Simulation summary

[Fe(NH3)2(OH)(H2O)2]+ (solvent: water), trigonal bipyramidal, quintet
functional: ωB97M-V/SMD//B3LYP-D4 with no outer waters
Wiberg bond order from Fe to ammonia: 0.22
Wiberg bond order from Fe to hydroxide: 0.40
Wiberg bond order from Fe to water: 0.12

aqueous [Fe(NH3)(H2O)5]²⁺, octahedral, quintet
functional: ωB97M-V/SMD//B3LYP-D4 with no outer waters
Wiberg bond order from Fe to ammonia: 0.23
Wiberg bond order from Fe to water: 0.15